DFT results

1. Cu3Fr3As2 [R-3m], germanium-for-arsenic substitution (Ge_As), 1 in 8: HSE (remark: doubtful) computed maximum gap around the Fermi energy 0.685 eV